Task: estimate the r²SCAN result for Si substituting for Ga (Si_Ga) in monoclinic indium gallium zinc oxide in P2/m (ordered rows of gallium and zinc, defect charge +1).
Answer: Bader charge of one Ga atom 3.5 Å from the defect center 1.91 e and Bader charge of one O atom 4.0 Å from the defect center -1.29 e

Q: What does r2SCAN on r2SCAN+rVV10 geometries give for a surface Ga atom (bonded to 4 N; 1.9 Å below the surface's top heavy atom; one of 12 alike) of GaN(0001), with NH2 on three in four of the top Ga atoms and NH3 on the rest (remark: the slab has an unscreened polarization field)?
A: The ground-state partial charge on Ga from Bader analysis is 1.62 e, the Bader charge on Ga in the core-hole state, including the charge of the hole is 1.95 e and the initial-state Ga 2p3/2 CLS range over like atoms (max − min) is 0.39 eV.

Q: What does r²SCAN give for C on O's site next to C on O's site in beta-Ga2O3 in C2/m (charge +2, on the O site with 3 Ga at 1.84 to 1.94 Å) (remark: leaves out electrons in basins with no nucleus)?
A: The average net Bader charge of 2 gallium atoms at a distance of 3.4 Å from the defect centre is 1.94 e, the Bader charge of one O atom 3.5 Å from the defect center is -1.29 e, the Bader charge of one O atom 3.6 Å from the defect center is -1.29 e, the Bader charge of one O atom 3.7 Å from the defect center is -1.29 e and the Bader charge of one O atom 4.2 Å from the defect center is -1.29 e.